First-principles data

1. SiMe3Cl adsorbed on GaN(0001), with three Cl for every four top Ga atoms, associative (non-dissociative) adsorption at 0.95 nm⁻²: r2SCAN+rVV10 (remark: the slab has an unscreened polarization field) E_def(surface) 0.00 eV, molecular deformation energy on adsorption 0.00 eV, adsorbate-surface interaction energy relative to the deformed fragments -0.36 eV, nonlocal dispersion contribution to the adsorption energy -0.27 eV